Relaxed structures from a DFT study of the reaction F* + H* → HF(g) (recombinative desorption) at facing atoms of two dimer rows (Ge-F and Ge-H) on otherwise clean Ge(001)-2×1

They can include metastable forms and reference structures, such as a clean host or a free molecule. Learned potentials proposed many of the starting structures, and made any amorphous part.

A slab (FGe112H33), relaxed in r2SCAN+rVV10 with the first 64 atoms held:
146
Lattice="16.001 0 0 0 16.001 0 0 0 22.5" pbc="T T F"
H 2 0.829 6
H 6 0.829 6
H 10.001 0.829 6
H 14.001 0.829 6
H 2 3.171 6
H 6 3.171 6
H 10.001 3.171 6
H 14.001 3.171 6
H 2 4.829 6
H 6 4.829 6
H 10.001 4.829 6
H 14.001 4.829 6
H 2 7.171 6
H 6 7.171 6
H 10.001 7.171 6
H 14.001 7.171 6
H 2 8.83 6
H 6 8.83 6
H 10.001 8.83 6
H 14.001 8.83 6
H 2 11.172 6
H 6 11.172 6
H 10.001 11.172 6
H 14.001 11.172 6
H 2 12.83 6
H 6 12.83 6
H 10.001 12.83 6
H 14.001 12.83 6
H 2 15.172 6
H 6 15.172 6
H 10.001 15.172 6
H 14.001 15.172 6
Ge 2 2 7
Ge 6 2 7
Ge 10.001 2 7
Ge 14.001 2 7
Ge 2 6 7
Ge 6 6 7
Ge 10.001 6 7
Ge 14.001 6 7
Ge 2 10.001 7
Ge 6 10.001 7
Ge 10.001 10.001 7
Ge 14.001 10.001 7
Ge 2 14.001 7
Ge 6 14.001 7
Ge 10.001 14.001 7
Ge 14.001 14.001 7
Ge 0 2 8.414
Ge 4 2 8.414
Ge 8.001 2 8.414
Ge 12.001 2 8.414
Ge 0 6 8.414
Ge 4 6 8.414
Ge 8.001 6 8.414
Ge 12.001 6 8.414
Ge 0 10.001 8.414
Ge 4 10.001 8.414
Ge 8.001 10.001 8.414
Ge 12.001 10.001 8.414
Ge 0 14.001 8.414
Ge 4 14.001 8.414
Ge 8.001 14.001 8.414
Ge 12.001 14.001 8.414
Ge 4.009 0 9.82
Ge 7.931 0 9.826
Ge 12.019 0 9.832
Ge 15.944 0 9.819
Ge -0.001 3.996 9.817
Ge 4.044 3.997 9.819
Ge 7.974 4.005 9.831
Ge 12.072 4.002 9.827
Ge 4 8 9.826
Ge 7.928 8.001 9.823
Ge 12.034 8 9.824
Ge 15.954 8.001 9.822
Ge -0.001 12.005 9.817
Ge 4.043 12.004 9.819
Ge 7.974 11.997 9.832
Ge 12.071 11.998 9.827
Ge 1.971 -0.001 11.143
Ge 9.963 0 11.147
Ge 10.034 3.996 11.143
Ge 9.976 8 11.121
Ge 10.034 12.005 11.144
Ge 2.023 4.011 11.16
Ge 1.967 7.999 11.166
Ge 2.023 11.99 11.16
Ge 5.964 0 11.329
Ge 13.982 0 11.33
Ge 6.006 3.997 11.323
Ge 14.049 3.994 11.319
Ge 5.962 8 11.328
Ge 13.991 8.001 11.328
Ge 6.005 12.003 11.322
Ge 14.048 12.007 11.319
Ge 2 1.995 12.526
Ge 10.006 2.004 12.546
Ge 2.03 5.997 12.548
Ge 10.001 6.018 12.526
Ge 2.029 10.002 12.546
Ge 10.002 9.982 12.527
Ge 2 14.004 12.529
Ge 10.006 13.998 12.547
Ge 5.973 2.001 12.789
Ge 14.036 1.999 12.789
Ge 5.903 5.992 12.779
Ge 14.075 5.99 12.776
Ge 5.902 10.008 12.78
Ge 14.075 10.011 12.778
Ge 5.974 14 12.788
Ge 14.035 14.002 12.788
Ge 8.065 1.846 14.125
Ge 0.112 1.876 14.14
Ge 3.897 2.138 14.137
Ge 11.942 2.117 14.118
Ge 11.969 5.832 14.074
Ge 8.02 5.969 14.057
Ge 8.019 10.027 14.057
Ge 11.97 10.176 14.077
Ge 3.899 13.864 14.139
Ge 11.942 13.89 14.118
Ge 0.11 14.125 14.142
Ge 8.065 14.151 14.124
Ge 3.853 5.953 14.166
Ge 0.13 6.161 14.152
Ge 0.131 9.841 14.151
Ge 3.851 10.05 14.165
Ge 3.013 0.001 14.919
Ge 11.025 0.003 14.917
Ge 9.023 3.929 14.934
Ge 1.017 4.017 14.9
Ge 11.3 8.003 14.914
Ge 1.016 11.985 14.9
Ge 9.023 12.067 14.934
Ge 8.806 7.998 15.192
Ge 3.202 8.001 15.365
Ge 3.39 4.024 15.727
Ge 11.423 3.997 15.728
Ge 3.389 11.978 15.727
Ge 11.423 12.01 15.728
Ge 8.631 15.999 15.744
Ge 0.624 0.001 15.753
Ge 0.65 8.001 15.807
H 3.912 8.002 16.737
F 8.428 7.999 16.906

A slab (FGe112H33), relaxed in r2SCAN+rVV10 with the first 64 atoms held:
146
Lattice="16.001 0 0 0 16.001 0 0 0 22.5" pbc="T T F"
H 2 0.829 6
H 6 0.829 6
H 10.001 0.829 6
H 14.001 0.829 6
H 2 3.171 6
H 6 3.171 6
H 10.001 3.171 6
H 14.001 3.171 6
H 2 4.829 6
H 6 4.829 6
H 10.001 4.829 6
H 14.001 4.829 6
H 2 7.171 6
H 6 7.171 6
H 10.001 7.171 6
H 14.001 7.171 6
H 2 8.83 6
H 6 8.83 6
H 10.001 8.83 6
H 14.001 8.83 6
H 2 11.172 6
H 6 11.172 6
H 10.001 11.172 6
H 14.001 11.172 6
H 2 12.83 6
H 6 12.83 6
H 10.001 12.83 6
H 14.001 12.83 6
H 2 15.172 6
H 6 15.172 6
H 10.001 15.172 6
H 14.001 15.172 6
Ge 2 2 7
Ge 6 2 7
Ge 10.001 2 7
Ge 14.001 2 7
Ge 2 6 7
Ge 6 6 7
Ge 10.001 6 7
Ge 14.001 6 7
Ge 2 10.001 7
Ge 6 10.001 7
Ge 10.001 10.001 7
Ge 14.001 10.001 7
Ge 2 14.001 7
Ge 6 14.001 7
Ge 10.001 14.001 7
Ge 14.001 14.001 7
Ge 0 2 8.414
Ge 4 2 8.414
Ge 8.001 2 8.414
Ge 12.001 2 8.414
Ge 0 6 8.414
Ge 4 6 8.414
Ge 8.001 6 8.414
Ge 12.001 6 8.414
Ge 0 10.001 8.414
Ge 4 10.001 8.414
Ge 8.001 10.001 8.414
Ge 12.001 10.001 8.414
Ge 0 14.001 8.414
Ge 4 14.001 8.414
Ge 8.001 14.001 8.414
Ge 12.001 14.001 8.414
Ge 4.069 0 9.825
Ge 7.992 0 9.821
Ge 12.06 0 9.82
Ge 15.983 0 9.831
Ge 4.023 4.002 9.829
Ge 7.953 3.998 9.821
Ge 12.003 3.996 9.819
Ge 15.93 4.002 9.826
Ge 4.071 8 9.823
Ge 7.998 8.001 9.826
Ge 12.048 8 9.824
Ge 15.969 8.001 9.823
Ge 4.023 11.999 9.829
Ge 7.953 12.003 9.822
Ge 12.004 12.004 9.818
Ge 15.93 12.001 9.825
Ge 2.038 0.002 11.146
Ge 10.031 0 11.144
Ge 1.965 3.999 11.142
Ge 2.026 8.003 11.121
Ge 1.965 12.005 11.14
Ge 9.976 4.01 11.157
Ge 10.03 8 11.165
Ge 9.977 11.988 11.157
Ge 6.036 0 11.328
Ge 14.022 0 11.332
Ge 5.987 4 11.324
Ge 13.956 3.996 11.321
Ge 6.037 8 11.33
Ge 14.013 8 11.33
Ge 5.987 12.001 11.325
Ge 13.956 12.004 11.321
Ge 1.995 2.005 12.542
Ge 10.001 1.997 12.53
Ge 1.996 6.016 12.522
Ge 9.972 5.997 12.546
Ge 1.997 9.99 12.52
Ge 9.971 10.003 12.549
Ge 1.995 13.999 12.54
Ge 10.001 14.002 12.525
Ge 6.023 2.001 12.787
Ge 13.971 2.001 12.79
Ge 6.08 5.994 12.786
Ge 13.938 5.99 12.782
Ge 6.08 10.007 12.784
Ge 13.937 10.009 12.78
Ge 6.024 14 12.789
Ge 13.97 13.999 12.79
Ge 3.932 1.856 14.121
Ge 11.893 1.878 14.141
Ge 0.065 2.114 14.119
Ge 8.099 2.138 14.138
Ge 0.042 5.826 14.089
Ge 3.96 6.007 14.059
Ge 3.96 9.997 14.059
Ge 0.043 10.163 14.084
Ge 0.065 13.877 14.119
Ge 8.102 13.864 14.134
Ge 3.931 14.148 14.121
Ge 11.891 14.124 14.138
Ge 8.136 5.927 14.16
Ge 11.875 6.157 14.15
Ge 11.875 9.844 14.151
Ge 8.134 10.074 14.161
Ge 8.987 0.001 14.912
Ge 2.984 3.947 14.931
Ge 10.983 4.015 14.907
Ge 0.758 7.995 14.909
Ge 10.983 11.987 14.905
Ge 2.983 12.057 14.931
Ge 0.978 15.996 14.912
Ge 3.231 8.002 15.281
Ge 8.86 8 15.301
Ge 3.374 0.002 15.739
Ge 11.376 0 15.748
Ge 0.589 3.988 15.736
Ge 8.607 4.015 15.74
Ge 0.588 12.001 15.735
Ge 8.607 11.988 15.738
Ge 11.397 8.001 15.813
H 3.585 8.003 16.774
F 8.066 7.999 16.885

A slab (FGe112H35), relaxed in r2SCAN+rVV10 with the first 64 atoms held:
148
Lattice="16.001 0 0 0 16.001 0 0 0 22.5" pbc="T T F"
H 2 0.829 6
H 6 0.829 6
H 10.001 0.829 6
H 14.001 0.829 6
H 2 3.171 6
H 6 3.171 6
H 10.001 3.171 6
H 14.001 3.171 6
H 2 4.829 6
H 6 4.829 6
H 10.001 4.829 6
H 14.001 4.829 6
H 2 7.171 6
H 6 7.171 6
H 10.001 7.171 6
H 14.001 7.171 6
H 2 8.83 6
H 6 8.83 6
H 10.001 8.83 6
H 14.001 8.83 6
H 2 11.172 6
H 6 11.172 6
H 10.001 11.172 6
H 14.001 11.172 6
H 2 12.83 6
H 6 12.83 6
H 10.001 12.83 6
H 14.001 12.83 6
H 2 15.172 6
H 6 15.172 6
H 10.001 15.172 6
H 14.001 15.172 6
Ge 2 2 7
Ge 6 2 7
Ge 10.001 2 7
Ge 14.001 2 7
Ge 2 6 7
Ge 6 6 7
Ge 10.001 6 7
Ge 14.001 6 7
Ge 2 10.001 7
Ge 6 10.001 7
Ge 10.001 10.001 7
Ge 14.001 10.001 7
Ge 2 14.001 7
Ge 6 14.001 7
Ge 10.001 14.001 7
Ge 14.001 14.001 7
Ge 0 2 8.414
Ge 4 2 8.414
Ge 8.001 2 8.414
Ge 12.001 2 8.414
Ge 0 6 8.414
Ge 4 6 8.414
Ge 8.001 6 8.414
Ge 12.001 6 8.414
Ge 0 10.001 8.414
Ge 4 10.001 8.414
Ge 8.001 10.001 8.414
Ge 12.001 10.001 8.414
Ge 0 14.001 8.414
Ge 4 14.001 8.414
Ge 8.001 14.001 8.414
Ge 12.001 14.001 8.414
Ge 4.063 0 9.825
Ge 7.989 0 9.829
Ge 12.062 0 9.825
Ge 15.989 0 9.829
Ge 4.017 3.997 9.819
Ge 7.946 3.999 9.823
Ge 12.017 3.998 9.823
Ge 15.946 3.998 9.821
Ge 4.052 8 9.823
Ge 7.983 8.001 9.824
Ge 12.051 8 9.826
Ge 15.98 8.001 9.823
Ge 4.018 12.004 9.819
Ge 7.946 12.002 9.823
Ge 12.019 12.002 9.822
Ge 15.946 12.004 9.821
Ge 1.978 4.002 11.141
Ge 9.977 4.003 11.146
Ge 2.02 8.001 11.144
Ge 1.978 12 11.14
Ge 9.979 11.995 11.145
Ge 2.036 0.002 11.152
Ge 10.035 -0.001 11.155
Ge 10.02 8 11.152
Ge 6.028 0 11.334
Ge 14.027 0 11.334
Ge 5.974 3.997 11.321
Ge 13.977 3.999 11.324
Ge 6.02 8.001 11.325
Ge 14.018 8.001 11.328
Ge 5.974 12.005 11.321
Ge 13.977 12.003 11.323
Ge 1.993 2.005 12.538
Ge 9.993 2.004 12.543
Ge 1.96 5.994 12.512
Ge 9.961 5.994 12.525
Ge 1.959 10.009 12.512
Ge 9.961 10.006 12.527
Ge 1.994 13.998 12.536
Ge 9.995 13.993 12.539
Ge 5.996 2.003 12.792
Ge 13.996 2.004 12.792
Ge 6.021 5.993 12.78
Ge 14.031 5.994 12.785
Ge 6.02 10.009 12.779
Ge 14.03 10.008 12.784
Ge 5.998 13.998 12.794
Ge 13.995 13.998 12.793
Ge 3.91 1.861 14.135
Ge 11.91 1.863 14.139
Ge 0.078 2.129 14.134
Ge 8.078 2.132 14.14
Ge 0.119 5.907 14.122
Ge 8.101 5.876 14.128
Ge 3.901 6.029 14.062
Ge 11.913 6.022 14.071
Ge 3.901 9.974 14.062
Ge 11.913 9.982 14.071
Ge 0.118 10.092 14.122
Ge 8.099 10.129 14.13
Ge 0.079 13.868 14.132
Ge 8.083 13.87 14.137
Ge 3.909 14.14 14.134
Ge 11.909 14.142 14.135
Ge 8.981 0.002 14.917
Ge 2.955 3.957 14.936
Ge 10.952 3.956 14.946
Ge 2.955 12.046 14.937
Ge 10.954 12.048 14.948
Ge 0.98 15.999 14.914
Ge 8.685 8.002 15.23
Ge 0.672 8 15.289
Ge 3.166 8.001 15.327
Ge 11.192 8.003 15.333
Ge 3.372 0 15.746
Ge 0.571 4.017 15.737
Ge 0.571 11.983 15.736
Ge 11.371 0.001 15.75
Ge 8.57 4.006 15.764
Ge 8.569 11.999 15.766
H 3.757 8.001 16.745
H 0.207 8 16.757
H 11.738 8.003 16.768
F 8.136 7.999 16.906

A slab (FGe112H33), relaxed in r2SCAN+rVV10 with the first 64 atoms held:
146
Lattice="16.001 0 0 0 16.001 0 0 0 22.5" pbc="T T F"
H 2 0.829 6
H 6 0.829 6
H 10.001 0.829 6
H 14.001 0.829 6
H 2 3.171 6
H 6 3.171 6
H 10.001 3.171 6
H 14.001 3.171 6
H 2 4.829 6
H 6 4.829 6
H 10.001 4.829 6
H 14.001 4.829 6
H 2 7.171 6
H 6 7.171 6
H 10.001 7.171 6
H 14.001 7.171 6
H 2 8.83 6
H 6 8.83 6
H 10.001 8.83 6
H 14.001 8.83 6
H 2 11.172 6
H 6 11.172 6
H 10.001 11.172 6
H 14.001 11.172 6
H 2 12.83 6
H 6 12.83 6
H 10.001 12.83 6
H 14.001 12.83 6
H 2 15.172 6
H 6 15.172 6
H 10.001 15.172 6
H 14.001 15.172 6
Ge 2 2 7
Ge 6 2 7
Ge 10.001 2 7
Ge 14.001 2 7
Ge 2 6 7
Ge 6 6 7
Ge 10.001 6 7
Ge 14.001 6 7
Ge 2 10.001 7
Ge 6 10.001 7
Ge 10.001 10.001 7
Ge 14.001 10.001 7
Ge 2 14.001 7
Ge 6 14.001 7
Ge 10.001 14.001 7
Ge 14.001 14.001 7
Ge 0 2 8.414
Ge 4 2 8.414
Ge 8.001 2 8.414
Ge 12.001 2 8.414
Ge 0 6 8.414
Ge 4 6 8.414
Ge 8.001 6 8.414
Ge 12.001 6 8.414
Ge 0 10.001 8.414
Ge 4 10.001 8.414
Ge 8.001 10.001 8.414
Ge 12.001 10.001 8.414
Ge 0 14.001 8.414
Ge 4 14.001 8.414
Ge 8.001 14.001 8.414
Ge 12.001 14.001 8.414
Ge 4.064 0 9.823
Ge 7.988 0 9.828
Ge 12.063 0 9.823
Ge 15.989 0 9.827
Ge 4.014 3.997 9.82
Ge 7.945 4 9.823
Ge 12.016 3.998 9.823
Ge 15.948 3.998 9.824
Ge 4.05 8 9.825
Ge 7.979 8.001 9.825
Ge 12.051 8 9.827
Ge 15.981 8.001 9.823
Ge 4.015 12.004 9.82
Ge 7.945 12.002 9.823
Ge 12.017 12.002 9.822
Ge 15.948 12.003 9.823
Ge 2.035 0.001 11.148
Ge 1.976 4.003 11.149
Ge 9.978 4.003 11.149
Ge 2.018 8.002 11.149
Ge 1.976 12 11.149
Ge 9.979 11.994 11.147
Ge 10.035 -0.001 11.15
Ge 10.019 7.999 11.152
Ge 6.027 0 11.333
Ge 14.028 0.001 11.33
Ge 5.971 3.994 11.318
Ge 13.977 3.996 11.321
Ge 6.017 8.001 11.33
Ge 14.02 8.001 11.328
Ge 5.971 12.008 11.318
Ge 13.977 12.006 11.321
Ge 1.995 2.002 12.537
Ge 9.995 2.001 12.54
Ge 1.968 6.002 12.526
Ge 9.949 6.001 12.534
Ge 1.969 10.001 12.527
Ge 9.949 9.998 12.534
Ge 1.995 14.001 12.535
Ge 9.995 13.996 12.535
Ge 5.995 2.002 12.791
Ge 13.996 2.001 12.789
Ge 6.015 5.987 12.777
Ge 14.03 5.994 12.782
Ge 6.014 10.015 12.777
Ge 14.029 10.009 12.78
Ge 5.996 13.999 12.793
Ge 13.996 14.001 12.79
Ge 3.91 1.857 14.135
Ge 11.912 1.862 14.133
Ge 0.078 2.126 14.128
Ge 8.079 2.132 14.135
Ge 0.107 5.905 14.128
Ge 8.086 5.868 14.131
Ge 3.908 6.026 14.077
Ge 11.923 6.037 14.076
Ge 3.91 9.975 14.079
Ge 11.921 9.969 14.074
Ge 0.105 10.096 14.128
Ge 8.086 10.136 14.131
Ge 0.08 13.875 14.127
Ge 8.082 13.87 14.131
Ge 3.908 14.143 14.134
Ge 11.911 14.144 14.132
Ge 0.98 0 14.916
Ge 8.981 0.002 14.911
Ge 2.953 3.952 14.93
Ge 10.964 3.961 14.932
Ge 2.953 12.048 14.932
Ge 10.963 12.046 14.931
Ge 8.658 8.001 15.221
Ge 0.652 8.001 15.312
Ge 3.157 8 15.335
Ge 11.19 8.003 15.363
Ge 11.371 0.002 15.745
Ge 0.571 4.009 15.731
Ge 0.57 11.992 15.732
Ge 3.371 -0.001 15.751
Ge 8.58 4.001 15.759
Ge 8.579 12.003 15.759
H 3.76 8 16.749
F 8.087 8 16.887
